Simulation summary

At the DFT (r2SCAN) level, the (11-21) face of SnHf$_{5}$Sr$_{24}$O$_{36}$ (P-3) shows a γ$_{surf}$ of 1.05 J m⁻².